Simulation summary

Crystal; Space group; Case; Method; Remark; Result; experiment
V2O5; P-1; -; LC-ωPBE; -; calculated band gap 8.59 eV; V2O5 (Pmmn): band gap 2.1 eV
K2HfPoO6; Fm-3m; neutral Hf on the K site (HfK), vs. pure elements, 30 atoms/cell; optB88-vdW; doubtful: it includes the strain energy of another functional's geometry; formation energy -4.16 eV; -
CuAlSSe; Cc; substitutional As on the S site (AsS), 1-in-10 replacement; WC; doubtful: it includes the strain energy of another functional's geometry; substitution energy 2.23 eV; -
Co3Al2B2; Cmmm; (100) surface, 7.3 Å film; PBEsol; doubtful: the cell's symmetry or starting geometry may have kept it from a lower structure; work function 4.85 eV; -
Mn3TeO8; P2; -; HSEsol; -; largest spin moment on one atom 3.529 μB; -
Nb3AsSe3; P63/m; -; r2SCAN; -; "lattice constant a 9.969 Å; lattice constant c 3.535 Å"; -
Sc6MnZnN2; R32; -; WC; doubtful: it includes the strain energy of another functional's geometry; formation energy -0.98 eV per atom; -
RuIr3; P4/mmm; -; PET-OMat-S (machine-learned potential); -; volume 14.3 Å³ per atom; -
Zr3Ti3Sn2Si; P-62m; substitutional Hf on the Zr site (HfZr), 1-in-9 replacement; r2SCAN+rVV10; -; density of states within about 0.4 eV of the Fermi level 0.564 states/eV per atom; -
BaTiNiP2; I-4m2; neutral Ti on the Ni site (TiNi), vs. pure elements, 25 atoms/cell; PBEsol; -; formation energy 0.55 eV; -
PdAu4Ag3; I4/mmm; (100)-oriented surface, thickness t = 10.1 Å; HSE06; -; calculated band gap 0.00 eV; -
Cd5SSe2Te2; Cm; (010) surface, 4.4 Å film; PBEsol; -; surface energy 0.26 J/m²; -